Computed values

When a surface Cu atom (bonded to 9 Cu, and to B of the adsorbate; level with the adsorbate-free surface's top heavy atom; one of 2 alike) beside the adsorbed product of the step BH3 → BH2* + H* on clean Cu(111) surface (coverage 1.14 × 10¹⁴ cm⁻²) is calculated with PBEsol ΔSCF on r2SCAN+rVV10 geometries (remark: its lab check passed, but had no case like this; the product may have lower forms), the core-level Cu 2p3/2 binding energy (from the Fermi level, calibrated to one measured line) is 932.83 eV and the core-level Cu 2p3/2 binding-energy shift (relative to the substrate's own line) is 0.02 eV.
We ran PBEsol ΔSCF on r2SCAN+rVV10 geometries on a surface Cu atom (bonded to O, and to Cl of the adsorbate; 0.7 Å below the adsorbate-free surface's top heavy atom; Cu-O 1.89 Å, Cu-adsorbate Cl 2.24 Å) beside reacted SiCl4 (split into Cl3Si (on Cu and O) and Cl (on Cu)) on clean (111) surface of Cu2O (coverage 0.81 × 10¹⁴ cm⁻²) (remark: its lab check passed, but had no case like this; another termination may be more stable; the surface is metastable, as it has a lower form; includes a rearrangement of the slab; its calibration, in a metal, may not carry over; other products may be lower; less sure for a transition metal in a compound) and found that its core-level Cu 2p3/2 binding energy (from the vacuum level of the adsorbate-free surface, calibrated to one measured line) is 937.81 eV.